{"formula": "bare RuAl (110) substrate", "case": "surface Ru atom (bonded to H, 6 Al and 4 Ru, and to S of the adsorbate; 0.1 Å above the adsorbate-free surface's top heavy atom; one of 2 alike) beside reacted H2S (split into S (on Al and Ru) and 2 × H (on Ru)), θ = 1.00 nm⁻²", "xc": "r2SCAN+rVV10", "remark": "other products may be lower", "interatomic distance between bonded Ru and H atoms [Å]": 1.80, "min. Ru-Al bond distance [Å]": 2.56, "longest Ru–Al bond length [Å]": 2.69, "length of the shortest ruthenium–ruthenium bond [Å]": 2.94, "d_max(Ru–Ru) [Å]": 3.06, "ruthenium–sulfur bond distance to the adsorbate [Å]": 2.29}
{"formula": "O-precovered Ru(0001) (0.25 ML, hcp sites, 2×2)", "case": "surface Ru atom (bonded to H, O and 9 Ru; 1.1 Å below the adsorbate-free surface's top heavy atom) beside reacted GeH4 (split into GeH3 (on Ru) and H (on Ru)), θ = 0.99 nm⁻²", "xc": "r2SCAN+rVV10", "remark": "other products may be lower", "interatomic distance between bonded Ru and H atoms [Å]": 2.00, "interatomic distance between bonded Ru and O atoms [Å]": 2.01, "length of the shortest ruthenium–ruthenium bond [Å]": 2.56, "d_max(Ru–Ru) [Å]": 2.84}